When MgSn2Zn5Te8 (P3m1) is calculated with PBE, the formation energy is -0.4 eV/atom.

When NbN (phase not stated) is measured, the formation enthalpy is -236.4 kJ/mol (298.15 K). When hexagonal epsilon-niobium mononitride (initial structure: P63/mmc) is calculated with MACE-MPA-0 (machine-learned potential), the formation energy is -1.0 eV/atom.